DFT-PBEsol predicts that Mg2AsI (11-20) [No. 160] (11.0 Å slab) has a mean distance to the nearest neighbour of 2.587 Å, a distance between the film's outermost nuclei of 9.408 Å and a shortest distance between two atoms of 2.452 Å.
PBE+D3 gives Cu_Zn in a sheet of ZnGa2S4 (on 1 of 4 sublattice sites) (remark: doubtful: it includes the strain energy of another functional's geometry) a substitution energy of 1.4 eV.
r2SCAN+D3(BJ) predicts that Nb3WS5Te3 [No. 8] (remark: doubtful) has a density of states within about 0.4 eV of the Fermi level of 0.549 states/eV per atom.
LAK predicts that neutral V_Si (site 3 of 5) in Si5C3 [No. 6] (32-atom supercell) has a density of states within about 0.4 eV of the Fermi level of 0.063 states/eV per atom.
DFT (LDA) predicts that WSiC2 (11-20) [No. 186] (7.8 Å slab) has a work function of 4.8 eV.
rev-vdW-DF2 predicts that a nanosheet of 2H-MoTe2 (1L) has a mean electron effective mass of 0.58 electron masses.
PET-OMat-S (machine-learned potential) predicts that SnSi4C3Ge2 (100) [No. 119] (5.2 Å slab) has a surface energy of 1.1 J/m².
DFT-r2SCAN predicts that neutral V_Zr in MgZn2-type ZrOs2 (36-atom supercell) has a density of states within about 0.4 eV of the Fermi level of 0.889 states/eV per atom.
HSE06@PBE predicts that SiGe [P3m1] has a calculated band gap of 1.1 eV. Experimentally, Si0.5Ge0.5 (alloy, amorphous) has an optical gap of 1.43 eV (film, hydrogenated a-Si,Ge:H, about 50 at.% Ge, magnetron sputtered, Tauc plot).
DFT-PBEsol predicts that K5Cl3Br2 (100) [No. 71] (4.5 Å slab) has an ionization potential of 5.9 eV.
PET-OMat-S (machine-learned potential) gives Sb_Si in MnSiN2 [No. 33] (on 1 of 8 sublattice sites) a substitution energy of 5.0 eV.
SevenNet-0 (machine-learned potential) gives Au2CuSn3 [No. 164] a bulk modulus of 73 GPa.
DFT-PBEsol gives the (110) surface of VCrAs2 [Pmc21] (14.4 Å film) a net magnetic moment of 0.1 μB per atom.
PET-OMAD-S (machine-learned potential) gives Hf4AuCu [No. 12] (remark: without LO-TO splitting) a highest zone-center phonon frequency of 166 cm⁻¹.
DFT-PBEsol gives In substituting for Cd in CdPbSSe [R3m] (1 in 7) a calculated widest gap near the Fermi level of 0.236 eV and a calculated gap between filled and empty levels of 0.000 eV.
optB88-vdW predicts that a nanosheet of MoSSe [No. 186] (2 monolayers) (remark: doubtful) has a mean electron effective mass of 0.72 electron masses.
DFT-PBEsol gives the (101) surface of Bi2O2Se [I4/mmm] (3.7 Å film) an ionization potential of 5.1 eV. Experimentally, Bi2O2Se (I4/mmm) has an ionisation energy of 5.1 eV (n-type, valence band level).
r2SCAN+D3(BJ) predicts that Li_Cd (site 4 of 6) in Cd6S5Te [No. 156] (with 16.7% lithium) (remark: doubtful: the moment doesn't fit the electron count, so bands are partly filled on this k-mesh) has a net spin moment of the cell of 0.576 μB and a largest spin moment on one atom of 0.311 μB.
DFT-r2SCAN gives LaYN2 [No. 123] an energy of mixing from LaN and YN in the Fm-3m structure of 92.85 meV/atom.
DFT-r2SCAN predicts that CoNiGeSi (010) [No. 31] (10.6 Å slab) has a density of states within about 0.2 eV of the Fermi level of 0.724 states/eV per atom.
DFT-PBE gives NaIn (110) [No. 221] (16.1 Å slab) a surface energy of 0.2 J/m².
PET-OMAD-S (machine-learned potential) gives La2Au6SnSiAl2 [C2/m] an elastic Debye temperature of 211.5 K.
DFT-PBEsol gives In_Sn (site 1 of 2) in Ag5HgSn2 [No. 6] (on 1 of 8 sublattice sites) a substitution energy of -0.2 eV.
PET-MAD-S 1.6 (machine-learned potential) gives Sn3PbF8 [Pm-3m] a volume of 17 Å³ per atom.
DFT-r2SCAN predicts that neutral v_V in Ta2VC3 [No. 139] (30 atoms per supercell, pure elements as reference) has a formation energy of 3.2 eV.
DFT-PBE gives B3 AlAs (110) (14.1 Å slab) (remark: doubtful: it includes the strain energy of another functional's geometry) a surface energy of 0.8 J/m².
DFT-r2SCAN predicts that TiVGe2Si2 [No. 22] has a volume of 14 Å³ per atom.
DFT-PBEsol predicts that a film with its surfaces parallel to the (001) planes of PbSe (t ≈ 9 Å, outermost Pb atoms replaced with Mg) has an electron affinity of 4.7 eV.
PBE+D3(BJ) predicts that Bi2Sb2Te5Se [No. 6] has a mean distance from Te to its 3 nearest neighbours of 3.081 Å and a mean distance from Se to its 3 nearest neighbours of 2.895 Å.
DFT-r2SCAN gives neutral V_Si (5-fold site) in LaIrSi3 [No. 107] (25 atoms per supercell, pure elements as reference) a formation energy of 1.8 eV.
PBE+D3(BJ) gives the (110) surface of chalcopyrite MgSiN2 [I-42d] (9.8 Å film) (remark: doubtful: it includes the strain energy of another functional's geometry) a surface energy of 2.6 J/m².
DFT-PBE gives MgSiO3 [Imm2] a lattice constant a of 2.823 Å, a lattice constant b of 10.65 Å and a lattice constant c of 5.883 Å.